clean Y₂O₃(111) surface of the bixbyite phase, reaction YCl3* + N2H4(g) → YCl3(N2H4)* at a top Y atom (originally bonded to 5 O), cell area 1.94 nm²
functional: rev-vdW-DF2//r2SCAN+rVV10
remark: not checked against measurements; a state may be metastable
reaction energy ΔE for taking up the ligand: -0.53 eV